Simulation summary

Compound & Space group & Theory & Calculated energy gap [eV] \\
\hline
GaAl2BN4 & P3m1 & SCAN & 3.94 \\